First-principles data

* zinc blende Sn<sub>0.5</sub>Ge<sub>0.5</sub>: MACE-MPA-0 (machine-learned potential) E − E(I-4m2) -129.6 meV per atom
* SiGa (Fm-3m): LDA+SOC (remark: doubtful: it includes the strain energy of another functional's geometry) E − E(I-4m2) 44.97 meV per atom
* GeSb<sub>2</sub>Se<sub>4</sub> (R3m): vdW-DF-C09 E − E(I-4m2) -98.30 meV per atom
* stishovite (SiO<sub>2</sub>) (P4<sub>2</sub>/mnm): PBE+D3(BJ) (remark: doubtful: it includes the strain energy of another functional's geometry) E − E(I-4m2) -128.6 meV per atom